Computed values

Within r2SCAN+rVV10, Cs12Pb12B12Se37 (P1, no. 1) is found to have a net spin moment of 0.00 μB/atom.
Within r2SCAN+rVV10, Sn2OS3 (P-3m1, no. 164) is found to have a net spin moment of 0.00 μB/atom.
Pd3Ge2 (Cmcm, no. 63) was studied in r2SCAN meta-GGA, where its net spin moment equals 0.00 μB/atom.
Y2Sc2ZrP3 (Pnma, no. 62) was studied in r2SCAN+rVV10, where its net spin moment equals 0.00 μB/atom.
Within r2SCAN meta-GGA, LaFe4Al8 (I4/mmm, no. 139) is found to have a net spin moment of 0.00 μB/atom.
Within r2SCAN+rVV10, GdBrCl (Pm) is found to have a net spin moment of 0.00 μB/atom.
Within r2SCAN meta-GGA, CrFeGe (F-43m, no. 216) is found to have a net spin moment of 0.06 μB/atom.
Within r2SCAN+rVV10, HfS2 (P63/mmc) is found to have a net spin moment of 0.00 μB/atom.
Within r2SCAN+U, CuF (P3_121, no. 152) is found to have a net spin moment of 0.00 μB/atom.
Within HSE06+D3, Cu3SF (Pbcm, no. 57) is found to have a net spin moment of 0.00 μB/atom.
NiGe2O5 (P-1) was studied in HSE06 hybrid DFT (remark: the magnetic order is undecided), where its net spin moment equals 0.00 μB/atom.
Cu3IrO5 (P2/m) was studied in r2SCAN meta-GGA, where its net spin moment equals 0.00 μB/atom.
Within r2SCAN meta-GGA, CuCr2S4 (Fd-3m, no. 227) is found to have a net spin moment of 0.73 μB/atom. In the lab, CuCr2S4 (Fd-3m) shows a saturation moment per atom of 0.654 μB (normal spinel).
Ti3Ni4P4 (Pm, no. 6) was studied in r2SCAN meta-GGA, where its net spin moment equals 0.00 μB/atom.
Within r2SCAN+rVV10, YMg2O2(PO4) (Cmc2_1, no. 36) is found to have a net spin moment of 0.00 μB/atom.
Within r2SCAN meta-GGA, YFe10Ge2 (Immm, no. 71) is found to have a net spin moment of 1.93 μB/atom.